{"formula": "Cu3K3P2", "sg": "R-3m, no. 166", "xc": "AFQMC on cohesion (with the RPA's size correction)", "AFQMC atomization energy per atom [eV atom⁻¹]": 2.95, "correlation share of E_coh [%]": 59}
{"formula": "MgZr5In3", "sg": "P63/mcm", "xc": "r2SCAN meta-GGA", "mass density [g/cm³]": 6.86, "energy above the convex hull of competing phases [meV/atom]": 8, "E_coh [eV atom⁻¹]": 4.48, "DOS at the Fermi level [per eV per atom]": 0.74}
{"formula": "VHfF6", "sg": "Fm-3m, no. 225", "xc": "HSE06 hybrid DFT", "calculated band gap [eV]": 3.97}
{"formula": "Al2CTe", "sg": "I-42d, no. 122", "xc": "r2SCAN meta-GGA", "modulus of elasticity in shear [GPa]": 60, "tensile modulus [GPa]": 148}
{"formula": "CdInSbTe", "sg": "Pmn21", "xc": "r2SCAN+rVV10", "mass density [g/cm³]": 5.71, "energy above the convex hull of competing phases [meV/atom]": 15, "E_coh [eV atom⁻¹]": 2.66}
{"formula": "BaAl2C2", "sg": "P-3m1", "xc": "r2SCAN meta-GGA", "net magnetic moment μ [μB/atom]": 0.00}
{"formula": "Th2CN", "sg": "R-3m, no. 166", "case": "(10-14) surface", "xc": "r2SCAN meta-GGA", "surface energy per unit area [J/m2]": 0.98}
{"formula": "Ag2CdSiTe3Se", "sg": "Cm", "xc": "derived from DFT (r2SCAN)", "Eg (r2SCAN starting point of G0W0) [eV]": 0.71}
{"formula": "Ba2O5Se", "sg": "C2/m, no. 12", "xc": "r2SCAN meta-GGA", "modulus of elasticity in shear [GPa]": 12, "tensile modulus [GPa]": 32}
{"formula": "AlNa3F6", "sg": "P21/c, no. 14", "xc": "r2SCAN+rVV10", "mass density [g/cm³]": 3.10, "energy above the convex hull of competing phases [meV/atom]": -35, "E_coh [eV atom⁻¹]": 4.68, "experiment": "density = 2.965 g/cm³ (cryolite, X-ray)"}
{"formula": "GaZr3O", "sg": "Cmcm, no. 63", "xc": "r2SCAN meta-GGA", "net magnetic moment μ [μB/atom]": 0.00}
{"formula": "SnTi2O6", "sg": "P-31m, no. 162", "xc": "HSE06, with r2SCAN's spin-orbit correction", "calculated cell absorber Eg [eV]": 3.47}
{"formula": "Zn2SnSiP4", "sg": "I-4", "xc": "HSE06 hybrid DFT", "calculated direct gap Eg^dir [eV]": 2.20, "mass density [g/cm³]": 3.99, "energy above the convex hull of competing phases [meV/atom]": 8}
{"formula": "grossite Al4CaO7", "xc": "the RPA on formation and cohesion (on r2SCAN's orbitals)", "formation energy in the random phase approximation [eV atom⁻¹]": -3.39, "RPA atomization energy per atom [eV atom⁻¹]": 6.03, "experiment": "formation enthalpy = -950.7 kcal/mol, or -3.436 eV/atom (298 K)"}
{"formula": "BeCu2SiS4", "sg": "I-42m, no. 121", "xc": "r2SCAN meta-GGA", "mass density [g/cm³]": 3.66, "energy above the convex hull of competing phases [meV/atom]": 34, "E_coh [eV atom⁻¹]": 4.20}
{"formula": "ordered Hf0.25Ti0.75", "sg": "P6/mmm, no. 191", "case": "no spin", "xc": "r2SCAN meta-GGA", "mass density [g/cm³]": 7.26, "E_coh [eV atom⁻¹]": 5.10, "DOS at the Fermi level [per eV per atom]": 0.766}